Simulation summary

Formula & Space group & Functional & Bulk modulus K [GPa] & lab value \\
\hline
Hf₃Zr₂Ti₂N₈ & #12 & r²SCAN & 250 & - \\
perovskite CaNbO₃ & - & PBEsol & 176 & - \\
CaTh(PO₄)₂ & #119 & r²SCAN & 135 & - \\
BaTi₁₅C₁₂O₆ & #193 & r²SCAN & 173 & - \\
Zr₂CuSb₃ & #115 & r²SCAN & 98 & - \\
HfZrTiSi₄SbSe & #38 & r²SCAN & 109 & - \\
CaSmPt₂ & #38 & r²SCAN & 87 & - \\
KLiAgSbSe₂S₂ & #5 & r2SCAN+rVV10 & 29 & - \\
La₂SmO₃I₃ & #67 & r²SCAN & 24 & - \\
TiNbGaGe₃ & #5 & r²SCAN & 136 & - \\
Li₂TiN₂ & #164 & r2SCAN+D4 & 142 & - \\
ZrMnAl & Cmcm & r²SCAN & 99 & - \\
Ta₂Ru₂SnTe & #122 & r²SCAN & 185 & - \\
α-quartz SiO₂ & #154 & r²SCAN & 38 & bulk modulus 37 GPa (quartz, 298 K) \\
Mg₄NiO₅ & #40 & r2SCAN+U & 161 & - \\
Ca₂MgTe₃ & #194 & r2SCAN+rVV10 & 45 & - \\